Q: What does r2SCAN-L give for ScTiIr2 (P4/mmm) (on the lattice of ScTiNi2)?
A: The DOS near EF (about ±0.2 eV) is 0.778 states/eV per atom and the mean magnitude of the group velocity on the Fermi surface is 3.621 10⁵ m/s.

Q: What does PBEsol give for Sn3Bi2Se3Te3 (C2/m, No. 12) (+3% biaxial strain in (010), no Poisson relaxation)?
A: The DOS near EF (about ±0.4 eV) is 0.322 states/eV per atom, the elastic strain energy is 17.70 meV/atom and the average in-plane stress (σxx + σyy)/2 (tensile > 0) is 2.946 GPa.

Q: What does PBE+U give for Co3Ni9O16 (P-4m2, No. 115)?
A: The mean atomic volume is 10 Å³ per atom.

Q: What does r2SCAN give for MnGe (P6/mmm, No. 191) (ferromagnetic order)?
A: The a is 5.074 Å, the length of lattice vector c is 4.089 Å, the theoretical density is 6.970 g/cm3 and the nearest-neighbor distance averaged over all atoms is 2.519 Å.

Task: estimate the r2SCAN result for Rb2ScSbS4 (P2/m, No. 10).
Answer: mean atomic volume 26 Å³ per atom

Q: What does r2SCAN+rVV10 give for Co3CuAg4 (P3m1)?
A: The mean atomic volume is 14 Å³ per atom.

Q: What does HSE06 give for BaSrGeS4 (P2_1/m, No. 11) (under uniaxial strain of -2.4% in the [100] direction)?
A: The calculated smallest direct gap is 3.767 eV, the elastic strain energy is 2.012 meV/atom and the applied uniaxial stress (σ > 0 for tension) is -0.921 GPa.

Task: estimate the LDA result for C10H8I2N2Pt (C2/c).
Answer: calculated smallest direct gap 1.566 eV

Task: estimate the r2SCAN result for Rb2SrF2I2 (I4/mmm, No. 139).
Answer: bulk modulus B 20 GPa

Q: What does MS1 give for ScInGaAlO6 (R3, No. 146)?
A: The formation enthalpy is -2.5 eV/atom.

Task: estimate the PBEsol result for HgCoC4N4Se4 (I-4, No. 82) (biaxial ε∥ = +0.8%, (001) plane) (remark: doubtful: it relaxed to a cell whose proportions differ from the given one's by over 8%).
Answer: magnetization M 0.2 μ_B/atom

Q: What does LDA give for ZrP2O6H2 (P-3m1)?
A: The conduction-band effective mass is 0.97 m0.

Q: What does GW (G0W0@PBE) give for antifluorite Mg2Si (under uniaxial strain of +1.6% in the [111] direction)?
A: The calculated E_gap is 0.6 eV.
Measurements on unstrained Mg2Si (antifluorite, Fm-3m) find a band gap of 0.78 eV (indirect, extrapolated to 0 K, electrical measurements).

Task: estimate the LDA result for HfZrSn2S8 (P2/m, No. 10) ([100]–[010] shear strain: +4.5%) (remark: doubtful: the gap is so narrow that the bands may be crossed or inverted).
Answer: calculated E_gap 0.1 eV

Task: estimate the r2SCAN result for NpH3 (P-3m1, No. 164) (remark: doubtful: the result may have an error that comes from the set-up or the analysis).
Answer: max. atomic spin moment ms 2.921 μB

Q: What does r2SCAN give for Cs2GeClBr3 (Immm, No. 71)?
A: The mean atomic volume is 38 Å³ per atom.

Q: What does PBEsol give for MnFe2PtNi2 (P4mm) (+2% biaxial strain in the (001) plane, other dimensions held) (remark: doubtful)?
A: The DOS near EF (about ±0.4 eV) is 0.931 states/eV per atom, the max. atomic spin moment ms is 3.389 μB, the elastic strain energy is 11.22 meV/atom and the average in-plane stress (σxx + σyy)/2 (tensile > 0) is 7.437 GPa.

Q: What does HSE06 give for HgPb3Se2Te2 (R3m)?
A: The calculated E_gap is 1.0 eV.

Task: estimate the r2SCAN result for LiLuPtGe (F-43m, No. 216).
Answer: mean atomic volume 16 Å³ per atom

Q: What does PBEsol give for MnFeSi (Cm, No. 8)?
A: The a is 6.726 Å, the length of lattice vector b is 3.889 Å, the length of lattice vector c is 4.782 Å, the theoretical density is 7.374 g/cm3, the nearest-neighbor distance averaged over all atoms is 2.365 Å and the angle β between the conventional lattice vectors a and c is 90.01 deg.

Q: What does GW (G0W0@r2SCAN) give for YAuOS (Cmme, No. 67) (biaxial ε∥ = +1%, (001) plane)?
A: The calculated smallest direct gap is 0.970 eV.

Task: estimate the rVV10 result for AlVCl4I2 (C2/m).
Answer: formation enthalpy -1.3 eV/atom

Q: What does HSE06 give for Rb5AgO2Se (P4/mmm, No. 123)?
A: The mean atomic volume is 33 Å³ per atom.

Q: What does OFR2 give for TiNb3CN3 (P3m1, No. 156) (+1.6% biaxial strain in (0001), no Poisson relaxation)?
A: The DOS near EF (about ±0.2 eV) is 0.454 states/eV per atom, the elastic strain energy is 9.401 meV/atom and the average in-plane stress (σxx + σyy)/2 (tensile > 0) is 8.903 GPa.